DFT results

NbTaLa5O12 in C2 was studied in BEEF-vdW (remark: doubtful: it includes the strain energy of another functional's geometry), where its excess enthalpy over a mechanical mixture of C2/m La5Nb2O12 and C2/m La5Ta2O12 equals -2.992 meV atom⁻¹.